First-principles data

SrPbSSe in R3m; DFT (r2SCAN); heat of formation -1.53 eV atom⁻¹
TiZr$_2$SSe$_5$ in Cm, #8; r2SCAN+D3(BJ); shortest S nearest-neighbour distance 2.431 Å; maximum first-shell S–neighbour separation r$_{max}$ 2.544 Å
CoTa$_2$ in I4/mcm, #140; DFT-PBEsol (remark: without LO-TO splitting); highest Γ-point phonon frequency 333 1/cm
InTi in P4/mmm, #123; DFT (r2SCAN); lowest optical phonon frequency at Γ (imaginary shown as negative) 170.6 1/cm
MgCdSeTe in R3m; DFT-PBEsol; elastic modulus C$_{13}$ 28.66 GPa; elastic modulus C$_{33}$ 65.51 GPa; elastic modulus C$_{44}$ 11.71 GPa; Poisson's ratio (Voigt–Reuss–Hill average) 0.353; longitudinal wave velocity of the polycrystalline aggregate 3.602 km s⁻¹; isotropic aggregate V$_S$ 1.718 km s⁻¹
antifluorite dicalcium stannide; hybrid DFT (HSE06); average volume per atom 36.1 Å³/atom
Co$_3$MoTi$_4$ in P4/mmm, #123; MS0; heat of formation -0.34 eV atom⁻¹
GaInB$_2$As$_4$ in Amm2, #38, at the lattice parameters of InGaB$_2$P$_4$; DFT-PBEsol; lowest optical phonon frequency at Γ (imaginary shown as negative) -34.24 1/cm
GaZr$_2$N in C2/m, #12; DFT (LDA); density of states N(E) averaged over approximately E$_F$ ± 0.4 eV 0.381 states/eV per atom
InZrSb$_2$ in Amm2, #38; DFT (LDA); density of states N(E) averaged over approximately E$_F$ ± 0.2 eV 0.331 states/eV per atom; average Fermi velocity 6.798 10⁵ m/s
rhombohedral BaTiO3 in R3m, +1% uniaxial strain along [11-20]; GW (G0W0 from HSE06); computed bandgap energy 4.12 eV [experiment: unstrained BaTiO3 (tetragonal, P4mm): band gap 3.3 eV]
MgSe$_2$ in Pnnm, #58; WC; average volume per atom 23.5 Å³/atom
NbLiSe$_3$ in R3c, #161; DFT-PBEsol (remark: without LO-TO splitting); highest Γ-point phonon frequency 322 1/cm
ordered Zr$_2$Ge$_{0.5}$Si$_{0.5}$ in I422, #97; WC; density of states N(E) averaged over approximately E$_F$ ± 0.4 eV 0.608 states/eV per atom
Mg$_4$ZnSe$_2$Te$_3$ in I-4m2, #119; DFT (r2SCAN); electron effective mass 0.20 m_e
Sc$_6$AsPS$_4$ in C2/m, #12; r2SCAN+SOC; density of states N(E) averaged over approximately E$_F$ ± 0.4 eV 0.439 states/eV per atom